Calculated properties

Task: estimate the PET-OMAD-S (machine-learned potential) result for an arsenic dopant on a germanium site (AsGe) (site 2 of 13) in Ge13SiC2 (No. 1) (1/26 substitution).
Answer: substitution energy E_sub 0.53 eV

Task: estimate the GGA-PBEsol result for a tin dopant on a hafnium site (SnHf) in HfTaN2 (No. 164) (1/9 substitution).
Answer: substitution energy E_sub 4.10 eV

Q: What does r²SCAN give for a hydrogen dopant on an oxygen site (HO) (4-fold site) in Ba2UCuO6 (No. 87) (1/18 substitution)?
A: The substitution energy E_sub is 3.54 eV.

Task: estimate the GGA-PBEsol result for a phosphorus dopant on a selenium site (PSe) in Hg2Zn2SeTe3 (No. 160) (1/4 substitution).
Answer: substitution energy E_sub 1.20 eV

Task: estimate the GGA-PBEsol result for a scandium dopant on a bismuth site (ScBi) in eulytite (bismuth orthosilicate) (1/8 substitution).
Answer: substitution energy E_sub -5.00 eV

Task: estimate the GGA-PBEsol result for a lithium dopant on a cadmium site (LiCd) in Cs3CdCl5 (No. 140) (1/4 substitution).
Answer: substitution energy E_sub 0.55 eV

Q: What does SevenNet-0 (machine-learned potential) give for a cadmium dopant on an iron site (CdFe) (next to 8 Fe) in D03 Fe3Ge (1/24 substitution)?
A: The substitution energy E_sub is 1.90 eV.

Task: estimate the MS-B86bl result for an indium dopant on a magnesium site (InMg) in MgAlB4 (No. 191) (1/4 substitution) (remark: doubtful).
Answer: substitution energy E_sub 2.33 eV

Task: estimate the GGA-PBEsol result for N substituting for C (next to 6 Ti) in ZrTi3C2 (P-3m1) (1 in 12).
Answer: substitution energy E_sub -2.21 eV

Q: What does GGA-PBEsol give for an iodine dopant on a tellurium site (ITe) (site 3 of 4) in Mg3Zn5Se4Te4 (No. 6) (1/8 substitution)?
A: The substitution energy E_sub is 0.86 eV.

Task: estimate the HSE result for an iodine dopant on a tellurium site (ITe) (site 1 of 4) in TiMo3Te8 (No. 8) (1/16 substitution) (remark: doubtful: it includes the strain energy of another functional's geometry).
Answer: substitution energy E_sub -0.35 eV

Task: estimate the GGA-PBEsol result for Se substituting for Sb in ThRhSb (F-43m) (1 in 8).
Answer: substitution energy E_sub 0.26 eV